Calculations on Ta<sub>2</sub>Co<sub>9</sub>Ni (space group P4/mmm) with PBEsol yield a magnetic moment of 0.78 μB per atom. Calculations on Ru<sub>4</sub>Rh<sub>3</sub>Co (space group Pm) with MACE-MPA-0 (machine-learned potential) (remark: without LO-TO splitting) yield a highest zone-center phonon of 237 cm⁻¹. With PBEsol, we obtain for CsNa2VSe4 (space group I-42m) a volume of 30.9 Å³ per atom. With MACE-MPA-0 (machine-learned potential), we obtain for Sc<sub>2</sub>AlBN<sub>4</sub> (space group Pm) a formation energy of -1.30 eV per atom. Calculations on Pd<sub>6</sub>NiAg (space group P4/mmm) (+1% uniaxial strain along [001]) with PBEsol (remark: doubtful: differences from other cells or methods may come from unequal k-meshes, smearings or other settings) yield a magnetocrystalline anisotropy (positive for an easy axis) of -0.022 meV/atom and a magnetocrystalline anisotropy per volume (positive for an easy axis) of -0.246 MJ/m³. Calculations on FeIr<sub>4</sub>In<sub>3</sub> (space group P4/mmm) (+2.4% biaxial strain in the (001) plane) with GAM (remark: doubtful: it relaxed to a cell whose proportions differ from the given one's by over 8%) yield a magnetic moment of 0.60 μB per atom. Calculations on In<sub>2</sub>B<sub>3</sub>N<sub>3</sub>P<sub>2</sub> (space group R3m) with vdW-DF-C09 yield a density of states within about 0.2 eV of the Fermi level of 0.158 states/eV per atom. With PET-OMat-S (machine-learned potential), we obtain for MnCu2Pt2Pd4 (space group Imm2) (remark: without LO-TO splitting) a highest zone-center phonon of 215 cm⁻¹. With HSE06, we obtain for Si<sub>3</sub>GeSn<sub>2</sub> (space group P3m1) (-1% biaxial strain in the (0001) plane) a calculated band gap of 0.00 eV. Calculations on Ca<sub>2</sub>VCrF<sub>10</sub> (space group P-1) (at 6 GPa) with HSE03 yield a magnetic moment of 0.36 μB per atom. Calculations on Ba<sub>3</sub>Ag<sub>3</sub>AuIn<sub>2</sub> (space group Cm) (-0.5% biaxial strain in the (100) plane) with MVS yield a density of states within about 0.2 eV of the Fermi level of 0.666 states/eV per atom. With optPBE-vdW, we obtain for ZnCdSe2 (space group R3m) a volume of 27.0 Å³ per atom.